Calculated properties

The (110) face of HfAu2Zn [Fm-3m] (t_film = 6.9 Å) was studied in GGA-PBEsol, where its N(E) within ~0.2 eV of EF equals 0.648 states/eV per atom. The (0001) face of Mg2CuAl [P63/mmc] (t_film = 12.6 Å) was studied in vdW-DF, where its N(E) within ~0.2 eV of EF equals 0.336 states/eV per atom. Within GGA-PBEsol, the (100) face of La2Rh2Pd [P4/mbm] (t_film = 7.4 Å) is found to have a N(E) within ~0.2 eV of EF of 0.388 states/eV per atom. Within r2SCAN+SOC, the (010) face of BaCaZn [C2/m] (t_film = 4.4 Å) is found to have a N(E) within ~0.2 eV of EF of 1.365 states/eV per atom. Within HSE, the (100) face of Ca4Zn3In [I4/mmm] (t_film = 5.2 Å) is found to have a N(E) within ~0.2 eV of EF of 0.444 states/eV per atom. Within AM05, the (100) face of Fe5B2 [Cmmm] (t_film = 5.8 Å) is found to have a N(E) within ~0.2 eV of EF of 0.990 states/eV per atom, a spin polarisation in the vicinity of the Fermi level of -46.93 % and a largest atomic spin magnetic moment of 3.039 μB. Within GGA-PBEsol, the (010) face of Nb5Te [Cmmm] (t_film = 13.7 Å) is found to have a N(E) within ~0.2 eV of EF of 0.930 states/eV per atom. The (100) face of Sr2Pt2Sn [C2/c] (t_film = 9.8 Å) was studied in r²SCAN (remark: doubtful), where its N(E) within ~0.2 eV of EF equals 0.337 states/eV per atom. The (10-10) surface of BaRh2In [P63/mmc] (8.0 Å film) was studied in optB88-vdW, where its N(E) within ~0.2 eV of EF equals 0.943 states/eV per atom. The (100) surface of PtCu3 [I4/mmm] (7.4 Å film) was studied in GGA-PBEsol, where its N(E) within ~0.2 eV of EF equals 0.408 states/eV per atom. Within HSE, the (110) face of CoFe [Pm-3m] (t_film = 9.9 Å) is found to have a N(E) within ~0.2 eV of EF of 0.184 states/eV per atom, a spin polarisation in the vicinity of the Fermi level of 17.89 % and a largest atomic spin magnetic moment of 3.371 μB. Within GGA-PBEsol, a (100) film of MnCo4Ni4 (about 11 Å thick (on the ordered crystal's own axes)) is found to have a N(E) within ~0.2 eV of EF of 1.282 states/eV per atom, a spin polarisation in the vicinity of the Fermi level of -50.14 % and a largest atomic spin magnetic moment of 2.992 μB. The (100) face of iridium(IV) oxide [P42/mnm] (t_film = 4.5 Å) was studied in GGA-PBEsol, where its N(E) within ~0.2 eV of EF equals 0.914 states/eV per atom. Within PBEsol+SOC, CrIr [P4/mmm] (remark: doubtful: the cells may be in different spin or electronic states, so their differences needn't come from the stated change) is found to have a N(E) within ~0.2 eV of EF of 0.954 states/eV per atom. Within r²SCAN, the (100) face of BaAgSn [P4/nmm] (t_film = 4.9 Å) (remark: doubtful) is found to have a N(E) within ~0.2 eV of EF of 0.461 states/eV per atom. Ru3NiAl6 [Amm2] was studied in EV93, where its N(E) within ~0.2 eV of EF equals 0.372 states/eV per atom.